DFT results

At the PBE+D3(BJ) level, MoWSeTe3 (Pm) shows a V/N of 23.3 Å³/atom.